crystal	system	method	remark	result
F-exchanged β-Si<sub>3</sub>N<sub>4</sub>(0001) (initially 6.0 OH and 6.0 NH per nm², 6.0 OH per nm² replaced by F)	1.50 nm² cell	r²SCAN+rVV10	from a provisional projection; the starting surface has a lower form	initial-state average ICOHP of the back bonds to N left unbroken, for surface Si that gains 1 added F neighbours -8.18 eV; mean ICOHP of remaining silicon–nitrogen back bonds after the modification at surface Si attached to 1 added F -8.37 eV
OH/H<sub>2</sub>O-terminated GaN(0001) (3:1, one ligand on every top Ga) after HCl adsorption at 1.0 nm⁻²	1.05 nm² cell	r²SCAN+rVV10	from a provisional projection; the polar slab has an unscreened field; the starting surface has a lower form	initial-state average ICOHP of the back bonds to N left unbroken, for surface Ga that gains 1 added Cl neighbours -5.64 eV; mean ICOHP of remaining gallium–nitrogen back bonds after the modification at surface Ga attached to 1 added Cl -5.67 eV
AlN(10-10), with one F on each top Al and one H on each top N, after adsorbing 4.3 HF per nm²	0.93 nm² cell	r²SCAN+rVV10	a rebuilt layer, which a real surface needn't reach; from a provisional projection	initial-state average ICOHP of the back bonds to N left unbroken, for surface Al that gains 1 added F neighbours -5.63 eV; mean ICOHP of remaining aluminum–nitrogen back bonds after the modification at surface Al attached to 1 added F -5.90 eV
TiN(100), bare before modification, with each of 11.2 N per nm² replaced by 2 O	0.71 nm² cell	r²SCAN+rVV10	a rebuilt layer, which a real surface needn't reach; from a provisional projection	initial-state average ICOHP of the back bonds to N left unbroken, for surface Ti that gains 1 added O neighbours -3.11 eV; mean ICOHP of remaining titanium–nitrogen back bonds after the modification at surface Ti attached to 1 added O -3.25 eV
cubic TaN(100), initially unterminated, after 2.6 N/nm² were exchanged for 3 Cl each	0.77 nm² cell	r²SCAN+rVV10	from a provisional projection; r2SCAN+rVV10's magnetism here may be an artefact; the starting surface has a lower form	initial-state average ICOHP of the back bonds to N left unbroken, for surface Ta that gains 1 added Cl neighbours -4.12 eV; mean ICOHP of remaining tantalum–nitrogen back bonds after the modification at surface Ta attached to 1 added Cl -3.85 eV